* monoclinic HfO2 (#14), N at the O position, O site in a shell of 3 Hf, mean radius 2.08 Å, charge states +3 and +2 with net moments of 0 μB and 1 μB respectively, the +2 state being metastable: HISS (remark: one charge is never the lowest (negative U); a lower electronic state was found; the carrier changes its orbital on the way; one vibration describes it poorly; the host also self-traps holes; such barriers missed their lab check, and real ones can be far lower) classical capture barrier from the configuration-coordinate curves (hole capture at charge +2) 0.07 eV, Marcus capture barrier (hole capture at charge +2) 0.16 eV